We ran PBEsol on r²SCAN+rVV10 geometries on a shorted capacitor of polar (Pca21) Hf0.5Zr0.5O2 (111) between Ru(0001) electrodes (6 cation planes thick, ordered alloy, hcp Ru strained to fit the film, abrupt single-domain model, polarization counted from cubic fluorite, with 1/4 O removed for each outermost cation at its top interface, polarized away from the top interface) (remark: not checked against measurements; includes any change in the interface's reconstruction) and found that its energy relative to the stoichiometric interface (O2 reference at 0 K, uncorrected) is 3.51 eV per O removed.